Formula & System & Functional & r(Si–O_leaving) [Å] & Magnitude of the imaginary frequency ν‡ [cm^-1] & Bond-forming Si–O distance [Å] & Forming bond–leaving group bond angle [deg] \\
\hline
third transition state in the aqueous cleavage of the Si-O bond of Si(NH2)3-OSiH3 (a cluster model of silicon oxynitride) by HF with H3O⁺ & 3 further explicit waters, etchant at 1 mol/L, its parts already together, associative path; at this point: Si-O forms & B3LYP-D4/C-PCM & 1.655 & 101 & 2.539 & 174 \\